Calculations on tetragonal TeBr2Cl2 (I-42m) with r2SCAN+rVV10 with independent particles and HSE06's gap yield an electronic permittivity by independent particles of 4.87, a Abbe number of 9.8, a spread of the onset of absorption between polarisations of 0.04 eV and an absorption coefficient at 589 nm of 0.00 per μm.

With r2SCAN meta-GGA, we obtain for Y2BiPo (R-3m) a resistivity at 300 K of 31 μΩ cm.

Calculations on GaAs with HSE06, on the structure from r2SCAN+rVV10, of the electrons alone, at long wavelengths yield a birefringence in HSE06 of 0.000 and a refractive index in HSE06 of 3.272. In experiments on it, the refractive index is 3.3 (298 K).

Calculations on cubic perovskite CsSrF3 with the Bethe-Salpeter equation (on r2SCAN's bands, from G0W0's gap) yield a calculated photon energy of the first bright exciton (counted from G0W0's gap) of 9.18 eV.

With r2SCAN meta-GGA, we obtain for hexagonal CaZn5 (P6/mmm) a phonon-limited resistivity at 300 K along the best direction in r2SCAN of 9.42 μΩ cm, a ratio of the highest to the lowest resistivity by direction in r2SCAN of 1.52, a phonon-limited resistivity at 77 K by Ziman's formula of 2.24 μΩ cm, a rise of the phonon-limited resistivity with temperature at 300 K in r2SCAN of 0.35 % per K, a Drude lifetime of the electrons at 300 K in r2SCAN of 10.1 fs and a plasma energy in r2SCAN of 6.30 eV.

With self-consistent phonons (a learned potential corrected by r2SCAN, on DFT's structure as the potential relaxed it when warm), we obtain for cubic Y3Cu3Sb4 (I-43d) an anharmonicity σ at 600 K by SCPH in a potential corrected to r2SCAN of 0.28.

With the learned potential PET-MAD, at its own relaxed structure and not DFT's, we obtain for orthorhombic Ba2Hg2Pb (Immm) a volume in a learned potential, at its own relaxed structure of 35.19 Å³ per atom, a formation energy in a learned potential, at its own relaxed structures of -0.640 eV per atom and an energy above rivals in a learned potential, at its own relaxed structures of 35 meV per atom.

With r2SCAN meta-GGA, we obtain for monoclinic BiAlO3 (Cm) a volume of 12 Å³ per atom.

With vdW-DF3-opt2, we obtain for tetragonal RbIrSi (P4/nmm) a net moment of 0.0 μB per atom.

With r2SCAN+rVV10, we obtain for TaO2I (Imm2) a calculated band gap of 0.9 eV.

Calculations on Cu2ZnTiS4 (I-4) with r2SCAN+rVV10 yield a density of 4.11 g/cm³, an energy above competing phases of 42 meV/atom and a cohesive energy of 4.29 eV/atom.

Calculations on cubic LaLuCo4 (F-43m) with a learned potential, at 300 K with vibrations, on a structure that the potential relaxed and DFT didn't yield a volume at 300 K with vibrations by a learned potential of 15.95 Å³ per atom.

With r2SCAN meta-GGA, we obtain for tetragonal LuZnSiAs (P4/nmm) a net moment of 0.0 μB per atom.

Calculations on orthorhombic BaSrZn2O4 (Amm2) with r2SCAN meta-GGA yield a volume of 15 Å³ per atom.

With r2SCAN, static, by perturbation theory, we obtain for RbZnSb3O6 (P3) a powder's static d of 7.20 pm/V and a static d for like polarisations in the best direction of 10.83 pm/V.

Calculations on tetragonal VMo2P (I-42m) with r2SCAN meta-GGA yield a volume of 14 Å³ per atom.